Crystal & Symmetry & Case & Functional & Remark & Result \\
\hline
Zn$_{3}$Ga$_{2}$Se$_{6}$ & R3, #146 & - & r²SCAN & - & n (E ⊥ c) 2.531; refractive index for light polarized along the c axis 2.569 \\
Ba(ClO$_{4}$)$_{2}$ (barium perchlorate) & Fddd, #70 & - & HSE06 & - & clamped-ion dielectric permittivity ε(∞) 2.48; refractive index 1.57; birefringence 0.031; normal-incidence reflectivity from ε$_{∞}$ 0.050; electronic polarizability α$_{e}$ 12.1 Å³ per formula unit \\
Cu2In2Te3S & C2 & - & r²SCAN+rVV10 & - & specific heat c$_{v}$ at 298 K 0.247 J/(g K) \\
Nb2AlC MAX phase & P63/mmc & at 600 K & r²SCAN & - & third-order force as a percentage of the second-order force for classical thermal displacements 17; four-phonon share of heat-carrying phonon scattering in per cent 21; percentage of κ$_{lat}$ carried by phonon coherences 1 \\
Ga4SnSb2Te & I-42m & - & r²SCAN and r²SCAN+rVV10 & - & clamped-ion dielectric permittivity ε(∞) 15.6; lattice contribution to the permittivity ε$_{latt}$ 1.80; refractive index 3.96; birefringence 0.030; normal-incidence reflectivity from ε$_{∞}$ 0.356; electronic polarizability α$_{e}$ 45.9 Å³ per formula unit \\
BaSnF6 & R-3 & - & HSE06 & - & clamped-ion dielectric permittivity ε(∞) 2.26; refractive index 1.50; birefringence 0.028; normal-incidence reflectivity from ε$_{∞}$ 0.041; electronic polarizability α$_{e}$ 8.28 Å³ per formula unit \\
CsCl-type iron monosilicide & - & calculated at 600 K & r²SCAN & - & third-order force as a percentage of the second-order force for classical thermal displacements 19; four-phonon share of heat-carrying phonon scattering in per cent 15; percentage of κ$_{lat}$ carried by phonon coherences 1 \\
BaTe & Pm-3m & - & r²SCAN+rVV10 & without LO-TO splitting & ω$_{max}$(Γ) 74 cm-1 \\
ZrF4 & P21/c & electrons & r²SCAN with spin–orbit coupling & - & (S²σ/τ)_max at T = 300 K 7.2 ×10¹⁰ W/(m K² s); (S²σ/τ)_max at T = 600 K 17 ×10¹⁰ W/(m K² s); (S²σ/τ)_max at T = 900 K 22 ×10¹⁰ W/(m K² s) \\
YAg$_{3}$Se$_{3}$ & R$\bar{3}$, #148 & - & r²SCAN with spin–orbit coupling & The undoped crystal's own electrons and holes change the coefficient by 10 μV/K or more up to 10¹⁸ per cm³ at 900 K, and the second set's often at heavier doping and lower temperature too. Those values hang on the gap, and on giving electrons and holes the same relaxation time. r2SCAN usually makes a gap too narrow. HSE06 gives these bands a gap of 1.49 eV & intrinsic electrical conductivity in the a direction divided by the relaxation time at 600 K 0.00014 ×10¹⁸ per Ω m s; intrinsic electrical conductivity in the a direction divided by the relaxation time at 900 K 0.0080 ×10¹⁸ per Ω m s; undoped conductivity σ along lattice vector c divided by scattering time τ at 600 K 0.00024 ×10¹⁸ per Ω m s; undoped conductivity σ along lattice vector c divided by scattering time τ at 900 K 0.014 ×10¹⁸ per Ω m s \\
vendidaite (Al$_{2}$(SO$_{4}$)(OH)$_{3}$Cl·6H$_{2}$O) & - & conduction electrons & HSE06 with spin–orbit coupling & - & Seebeck coefficient at 900 K and a carrier concentration of 1e+18 cm⁻³ -548 μV K⁻¹; Seebeck coefficient at 900 K and a carrier concentration of 1e+19 cm⁻³ -351 μV K⁻¹; Seebeck coefficient at 900 K and a carrier concentration of 1e+20 cm⁻³ -168 μV K⁻¹ \\
WSeS (tungsten sulfoselenide) & P$\bar{6}$m2, #187 & - & r²SCAN with spin–orbit coupling & The undoped crystal's own electrons and holes change the coefficient by 10 μV/K or more up to 10¹⁸ per cm³ at 600 K and up to 10¹⁹ at 900 K, and the second set's often at heavier doping and lower temperature too. Those values hang on the gap, and on giving electrons and holes the same relaxation time. r2SCAN usually makes a gap too narrow. HSE06 gives these bands a gap of 0.98 eV & intrinsic Seebeck coefficient at 600 K with DOS scattering -162 μV K⁻¹; intrinsic Seebeck coefficient at 900 K with DOS scattering -143 μV K⁻¹ \\